First-principles data

formula, system, functional, minimum bond length from adsorbed-species carbon to surface ruthenium [Å], minimum bond length from adsorbed-species oxygen to surface ruthenium [Å], C–H bond distance in the adsorbate [Å], C–O bond distance in the adsorbate [Å]
HCHO adsorbed on Ru(0001) already carrying 2.9 PF3 adsorbates per square nanometre, 1.02 nm² cell, rev-vdW-DF2, 2.14, 2.14, 1.10, 1.41